Compound  System  Theory  Remark  Result
Si(nPr)Cl3 adsorbed on bare monoclinic WO3(001)  coverage 0.92 per nm², intact  r²SCAN+rVV10  at best metastable, as a reacted form is lower in r2SCAN+rVV10  shortest Cl_ads–W_surf bond distance 3.04 Å; maximum change in Si–Cl bond length upon adsorption 0.042 Å
SiCl3 adsorbate on W(110)  -  rev-vdW-DF2  some starts fell apart, so it may be short-lived  smallest bond length between Cl of the adsorbate and W of the surface 2.60 Å; smallest bond length between Si of the adsorbate and W of the surface 2.45 Å; maximum Cl–Si bond distance in the adsorbate 2.23 Å